metathesis reaction Zn(CH3)2 + Si2H6 → ZnH(CH3) + CH3SiH2SiH3 in the gas phase by ωB97X-D3(BJ) => length of the newly formed Zn–H bond in the first product 1.54 Å, Mayer's bond order for the new zinc-hydrogen bond in the first-listed product 0.94, q_Zn (Hirshfeld, product 1) 0.41 e, new Si–C bond length in the second product 1.88 Å, MBO of the newly formed Si–C bond in product 2 1.11, Hirshfeld partial charge on Si at the reaction center of the second product 0.23 e